Simulation summary

[harmonic transition-state theory on r²SCAN+rVV10//rev-vdW-DF2] the reaction cyclo[C(C(C)(CH2))CCHC(CH2)CHCH]* → cyclo[C(C(C)(CH2))CCC(CH2)CHCH]* + H* on Ru(10-15) (remark: the same calculation in rev-vdW-DF2 missed its lab check on barriers): log10(kf/s⁻¹) at 200 °C = 9.7, log10(kf/s⁻¹) at 300 °C = 10.3, log10(kf/s⁻¹) at 400 °C = 10.8, log10 of the backward rate constant in site⁻¹ s⁻¹ at 300 °C and unit coverages = 6.9
[harmonic transition-state theory on rev-vdW-DF2] reaction MoCp(CO)2(NO)* → MoCp(CO)(NO)* + CO* on Mo(321) precovered with 1.8 (Cp) per nm², supercell area of 1.67 nm² (remark: this method missed its lab check on clean surfaces' barriers; an adsorbed state may be short-lived; may be too fast, as any rise to the separated fragments isn't counted): log10(kf/s⁻¹) at 200 °C = 8.0, log10(kf/s⁻¹) at 300 °C = 8.8, log10(kf/s⁻¹) at 400 °C = 9.4